Calculated properties

1. (21-31) twin boundary of HCP Ti: r2SCAN (remark: this method missed its lab check; may depend on the cell's size) grain boundary energy 0.654 J/m², excess volume per area 0.03 Å